First-principles data

Within r2SCAN, one B atom captured by the Si monovacancy in TaSi2 in P6222, No. 180 (B coordinated by 7 Si and 5 Ta) is found to have a closest B-Si contact of 2.43 Å, a closest B-Ta contact of 2.54 Å and a B offset from the closest perfect-lattice Si position (a vacancy) of 0.01 Å.